Simulation summary

We ran r2SCAN+rVV10 on L12 Cu3Ag and found that its density of states within about 0.4 eV of the Fermi level is 0.296 states/eV per atom.

When the (100) surface of HfCo2Al5 [I4/mmm] (3.9 Å film) is calculated with HSE06 (remark: doubtful: it includes the strain energy of another functional's geometry), the surface energy is 2.32 J/m2.

When BiSn2SbSeS4 [Cm] is calculated with PET-OMAD-S+D3(BJ) (machine-learned potential), the formation energy is -0.45 eV/atom.

When Cu substituting for Mn in Sc2MnS4 [C2/m] (1 in 4) is calculated with r2SCAN, the net spin moment of the cell is 4.037 μB and the largest spin moment on one atom is 4.350 μB.

We ran r2SCAN on the (010) surface plane of Ni2PtFe4Mn [Cm] (6.8 Å thin film) and found that its net magnetic moment is 2.22 μB/atom.

We ran HSEsol on the (10-10) surface plane of MAX-phase GaTi2C (10.5 Å thin film) (remark: doubtful: it includes the strain energy of another functional's geometry) and found that its surface energy is 3.05 J/m2.

We ran HSE06 on the (10-10) surface plane of Hf2ScN3 [P-3m1] (11.0 Å thin film) and found that its density of states within about 0.2 eV of the Fermi level is 0.214 states/eV per atom.

We ran PBEsol on a niobium-for-vanadium substitution (Nb_V) in A15 PdV3 (on 1 of 24 sublattice sites) and found that its density of states within about 0.4 eV of the Fermi level is 1.329 states/eV per atom.